Crystal	Symmetry	Case	Method	Remark	Energy of substitution [eV]
tetragonal CdMg3O4	P-4m2	Ga incorporated on the Mg sublattice (site 2 of 2), 1-in-12 replacement	PBEsol	-	1.8
MoO4W	-	Ru incorporated on the Mo sublattice in a sheet, 1-in-6 replacement	PBEsol	-	4.8
rhombohedral GaInO3	R3c	Ge incorporated on the In sublattice, 1-in-8 replacement	LDA	-	1.1
monoclinic Sb4Se3Te3	Pm	Br incorporated on the Te sublattice (site 1 of 3), 1-in-12 replacement	PBE+D3(BJ)	doubtful	-0.5
rhombohedral CdLi2P2Zn	R3m	Al incorporated on the Zn sublattice, +2% biaxial strain in the (0001) plane (cubic {111}), 1 in 4 substituted	PBEsol	doubtful	0.6
orthorhombic MoNbSe8W2	Pmm2	Fe incorporated on the W sublattice (site 2 of 2), 1-in-4 replacement	r2SCAN+rVV10	doubtful: it includes the strain energy of another functional's geometry	1.2
monoclinic HgMg4S4Se2Zn	Cm	N incorporated on the S sublattice (site 1 of 4), 1-in-8 replacement	r²SCAN	doubtful	3.9
monoclinic GeSi2	Cm	C incorporated on the Ge sublattice (site 4 of 4), 1-in-12 replacement	PBE	-	1.4
hexagonal PW	P-6m2	O incorporated on the P sublattice, 1-in-18 replacement	r²SCAN	doubtful: it includes the strain energy of another functional's geometry	0.4
2H-MoSe2	P6_3/mmc	Bi incorporated on the Mo sublattice, 1-in-8 replacement	vdW-DF-C09	doubtful: it includes the strain energy of another functional's geometry	5.1
full-Heusler TaFe2Al	Fm-3m	Au substituting for Fe, 1 in 16	PBEsol	-	2.2
AlBN2	Cm	S substituting for N (site 5 of 6), 1 in 18	LDA	doubtful: it includes the strain energy of another functional's geometry	3.3
trigonal Ge3SiSn2	P3m1	In incorporated on the Sn sublattice (site 2 of 2), 1-in-8 replacement	PBE	-	0.3
K2PtS2	C2/m	Cu substituting for Pt, 1 in 7	LDA	-	1.0
monoclinic C5Si3Ta2	Cm	P incorporated on the C sublattice (site 2 of 5), 1-in-15 replacement	MACE-MPA-0 (machine-learned potential)	-	0.1
cubic InIr3	Pm-3m	Zn incorporated on the In sublattice, 1-in-8 replacement	r²SCAN	-	-0.1